Computed values

According to RPBE, a (10-12)-oriented surface of Th5Pb3 intermetallic (P63/mcm) (remark: on (10−12), next to Th) has a DFT-RPBE NH3 dissociation barrier starting from the gas-phase molecule of 0.08 eV, a DFT-RPBE NH3 dissociation barrier relative to the adsorbed molecule of 0.77 eV, a RPBE energy of the NH3 dissociation transition state relative to the gas-phase molecule and clean surface of 0.082 eV and a RPBE energy of NH3 fragments coadsorbed on neighboring sites of -2.15 eV.
At the RPBE level, a (011)-oriented surface of Dy3Cu4Sn4 intermetallic (Immm) (remark: on (011), N next to Dy, H to Dy and Sn) shows a DFT-RPBE NH3 dissociation barrier starting from the gas-phase molecule of 0.34 eV, a DFT-RPBE NH3 dissociation barrier relative to the adsorbed molecule of 1.22 eV, a RPBE energy of the NH3 dissociation transition state relative to the gas-phase molecule and clean surface of 0.342 eV and a RPBE energy of NH3 fragments coadsorbed on neighboring sites of -0.11 eV.